Computed values

Crystal, Space group, Case, Functional, Remark, Surface energy [J m-2]
BeHfN2(01-11) surface, P3m1, -, r²SCAN, may be polar, 1.44
strontium zirconium oxide(0 1 0) surface, Pnma, -, r²SCAN, -, 1.25
KAuH3, Cmmm, (201) surface, r2SCAN+rVV10, -, 0.23
Zr3NbN4(1 0 1) surface, C2/m, -, r²SCAN, -, 1.52
zirconium monoarsenide(1 0 0) surface, Fm-3m, -, r²SCAN, -, 0.66
Rb4Pd2PoSe2S(0 1 1) surface, Pmm2, -, r2SCAN+rVV10, -, 0.36
Si4ON4(3 1 0) surface, Pmc21, -, r²SCAN, -, 2.17
AgZn2InSe4(1 0 1) surface, I-4, -, r2SCAN+rVV10, -, 0.66
Ba2ZrNbO6(1 1 1) surface, Fm-3m, -, r²SCAN, -, 1.60
La3Ge4Si2N11(1 1 1) surface, P4bm, -, r²SCAN, -, 1.57
Sc3Ti4N8(01-12) surface, R-3m, -, r²SCAN, -, 1.26
Ca2LaN2, P-3m1, (10-13) surface, r2SCAN+rVV10, -, 1.04
(B3P4H16)(BF4), P1, (0 1 -1)-oriented surface, r2SCAN+rVV10, -, 0.20
GdFeNi2Cu2(2 0 1) surface, Cmmm, -, r²SCAN, -, 1.78
Ta2Os4ZnSn(0 0 1) surface, P4/mmm, -, r²SCAN, -, 3.00
Tl4SrPbTi2S8(1 1 0) surface, P2, -, r2SCAN+rVV10, -, 0.31
ScFeCo2(3 1 1) surface, Fm-3m, -, r²SCAN, -, 2.09
Sc4Zr3O12, P-1, (111) surface, r²SCAN, -, 0.98
PbBi2Si3O9(TeO3), P213, (1 0 0)-oriented surface, r²SCAN, -, 0.81
NF3, P63, (0001) surface, r2SCAN+rVV10, -, 0.09
B-phase vanadium(IV) oxide(0 1 0) surface, -, -, r²SCAN, -, 0.83
CsRbCd2Br6(12-32) surface, R32, -, r2SCAN+rVV10, -, 0.28
TaNb2B2(3 0 1) surface, P4/mbm, -, r²SCAN, -, 3.36
Sn3P4(3 1 1) surface, P-43m, -, r²SCAN, may be polar, 0.62
PbBiTeI3(1 0 1) surface, P-4m2, -, r2SCAN+rVV10, -, 0.22
CoNiGe4, P4/mmm, "(101) surface, no spin", r²SCAN, -, 0.87
Nb4SiSb2(1 1 0) surface, I4/mcm, -, r²SCAN, -, 1.05
VRuSi, P63/mmc, (0001) surface, r²SCAN, -, 1.62
tungsten sulfide selenide(0001) surface, P-6m2, -, r2SCAN+rVV10, -, 0.20
LiZrSe2, P63/mmc, (0001) surface, r²SCAN, may be polar, 0.84
Y2HfO5(1 0 0) surface, C2/c, -, r²SCAN, perhaps lowered by a distortion, 1.36
SrCo2Al9(0 0 1) surface, I41/amd, ISPIN = 1, r²SCAN, -, 1.03